Computed values

crystal	case	method	remark	result
Ir(111)-(2×2)-O (θ = 1/4, fcc sites)	surface O atom (bonded to 2 Ir, and to Si of the adsorbate; 0.5 Å above the adsorbate-free surface's top heavy atom) beside intact adsorbed SiH2, coverage 0.98 per nm²	PBEsol ΔSCF on r2SCAN+rVV10 geometries	its lab check passed, but had no case like this; at best metastable, as a reacted form is lower; a bond of the surface opens	O 1s core-level binding energy (CLBE, Fermi-level reference, aligned to one measured peak) 530.00 eV
the aqueous cleavage of the Si-O bond of Si(OH)2F-OSi(OH)3 (a cluster model of SiO2) by H3PO4	3 further explicit waters, etchant at 1 mol/L, associative path	ωB97M-V/SMD//B3LYP-D4	this method missed its lab check	electronic energy of the product complex relative to the isolated reactants -51.9 kJ mol⁻¹
one Bi atom on a freestanding ML h-BN membrane with a tetra-vacancy (N site and its three nearest-neighbour sites empty)	-	RPBE on r2SCAN+rVV10 geometries	not checked against measurements; leaving the opening costs more	barrier to cross the sheet from its landing position 0.30 eV
Cl-terminated Si(100)-(2×1) (one Cl per dimer atom)	etch step (*Si)2(*SiCl)SiCl + H2O(g) + H2O(g) → (*Si)2(*SiCl)Si(OH) + HCl(g) + H2O(g) (H2O replacing Cl, with a second H2O as the proton's relay), 1.18 nm² cell	HSE06-D3(BJ)//r2SCAN+rVV10 with a CCSD(T) cluster correction	r2SCAN+rVV10 missed its lab check on barriers	activation energy from the adsorbed state 0.25 eV; transition-state energy relative to the separated reactants 0.00 eV; reverse barrier from the adsorbed products 0.47 eV; overall E_a (max. rise from any state to a later one, incl. desorption) 0.62 eV
CH3C(O)CHCCH2* on Al/Ir-terminated IrAl(110)	-	rev-vdW-DF2	-	minimum adsorbate–surface C–Ir distance 2.05 Å; minimum adsorbate–surface O–Al distance 1.83 Å; maximum C–C bond distance in the adsorbate 1.50 Å; C–O bond length in the adsorbate 1.29 Å
unimolecular decomposition of AlH(AsH3)(g) to Al(AsH3)(g) and H(g)	-	CCSD(T)//ωB97X-D3(BJ)	not checked against measurements; the neutral has a lower form	bond dissociation energy (BDE) at 0 K 3.03 eV
gas-phase dissociation SnCl3(NHMe)⁺ → SnCl3⁺ + NHMe	-	ωB97M-V//ωB97X-D3(BJ)	not checked against measurements; the ion is at best metastable	dissociation energy at 0 K 2.56 eV
a-InGaZnO4 with 6.9 surface OH sites per nm²	band of the Ga-O stretch of OH bonded to Ga (mixed with the bend of OH bonded to two Zn; the lower in wavenumber of 2 such; one mode per cell), 1.2 nm² cell	r2SCAN+rVV10	one small patch, and a learned potential made the glass	average length of the stretching bonds 1.824 Å; longitudinal Cartesian force constant between the bonded atoms 16.5 eV/Å²; relative weight of the specified vibration in the band 49 %